Simulation summary

In4SrY3 (P4/mmm, no. 123), point defect V_Sr^{×}, supercell size: 32 atoms by DFT (r2SCAN) => D(E) averaged from about 0.4 eV below to about 0.4 eV above EF 0.567 states/eV per atom
Co2B (dicobalt boride) (I4/mcm, no. 140), substitutional vanadium impurity at the cobalt site, 6.25% V doping by DFT (r2SCAN) => D(E) averaged from about 0.4 eV below to about 0.4 eV above EF 0.702 states/eV per atom, degree of spin polarisation around EF -45.51 %, total spin magnetic moment of the cell 19.41 μB, maximum spin magnetic moment on a single atom 1.564 μB
GaPt2SbTi2 (110) surface (I-42d, no. 122), t_film = 4.3 Å by DFT (r2SCAN) => average nearest-neighbor distance 2.507 Å, distance between the top and bottom atomic planes of the slab 2.845 Å, minimum nearest-neighbour distance 2.444 Å
Fe3Pt5 (P2/m, no. 10), point defect Ir_Pt (site 4 of 4), site fraction 1/20 by PET-OMat-S (machine-learned potential) => substitution energy E_sub 0.47 eV
Ba4F4Ir3RhSb4 (I-42m, no. 121) by DFT (PBEsol) => volume 21.9 Å^3/atom
Ge3SrZn4 (P4/mmm, no. 123), point defect V_Sr^{×}, 32-atom supercell, referenced to the pure elements by hybrid DFT (HSE06) (remark: doubtful: it includes the strain energy of another functional's geometry) => defect formation enthalpy ΔHf 2.69 eV
F5KRb4 (Immm, no. 71), point defect V_F^{×} (site 2 of 3), 30-atom supercell, referenced to the pure elements by DFT (LDA) (remark: doubtful: it includes the strain energy of another functional's geometry) => defect formation enthalpy ΔHf 6.64 eV
PdPt2Si4 (R-3m, no. 166), point defect N_i^{×}, supercell size: 28 atoms by DFT (r2SCAN) => largest displacement magnitude among host-lattice atoms 0.628 Å
Ba2Mg2Ga (C2/c), neutral Ga interstitial, 40-atom cell by DFT (r2SCAN) => D(E) averaged from about 0.4 eV below to about 0.4 eV above EF 0.607 states/eV per atom
CoMgO6Y2 (11-20) surface (R-3, no. 148), t_film = 5.4 Å by hybrid DFT (HSE06) (remark: doubtful: it includes the strain energy of another functional's geometry) => surface formation energy 1.07 J/m^2
Ti4Nb4Si5Ge3 (Pm), As substituting for Si (site 3 of 5), 1 in 10 by DFT (r2SCAN) => D(E) averaged from about 0.4 eV below to about 0.4 eV above EF 0.510 states/eV per atom
CoFe2Mn3, slab model of the (010) surface, approximately 8 Å thick, indexed in the ordered unit cell, with Pt on the outermost Mn sites by DFT (r2SCAN) (remark: doubtful) => work function 4.84 eV
GaPd14V (P4/mmm, no. 123), point defect v_Pd^{×} (site 5 of 5), 32-atom supercell, referenced to the pure elements by hybrid DFT (HSE06) (remark: doubtful: it includes the strain energy of another functional's geometry) => defect formation enthalpy ΔHf 1.04 eV
CrMn2Ni (Fm-3m, no. 225), point defect Au_Ni, site fraction 1/8 by PBEsol+DMFT => long-time d-shell moment in the paramagnet (maximum over sites) 2.153 μB, maximum instantaneous local moment of a d shell 2.818 μB
KNaPdSe2 (Cmc21), (110) surface, 7.1 Å film by DFT (r2SCAN) => IP 3.82 eV
N8Ti3Zr5 (Cmm2, no. 35), point defect V_Ti^{×} (site 1 of 2), 32-atom supercell, referenced to the pure elements by DFT (PBEsol) => defect formation enthalpy ΔHf 3.61 eV